LAK on r2SCAN geometries run on a-GaZnO (Ga:Zn = 2:1), O atom (bonded to 2 Ga and 1 Zn; 3.06 Å from the defect) at interstitial H (charge +1; as a hydroxyl; nearest metals Ga at 2.3 Å, Zn at 2.6 Å, Zn at 2.6 Å, Ga at 3.0 Å and Zn at 3.3 Å) (remark: such values missed their lab check; a learned potential made the glass) finished: quadrupole coupling C_Q of ¹⁷O = 4.45 MHz